DFT results

monoclinic Mn$_{3}$ZnS$_{2}$Te$_{2}$ [Pm], +1.2% shear, axes [001] and [010]
functional: r2SCAN+rVV10
net magnetic moment μ: 0.00 μ_B/atom

NbCu3 [P4/mmm]
functional: PET-OMAD-S (machine-learned potential)
formation energy from the elements: 0.06 eV per atom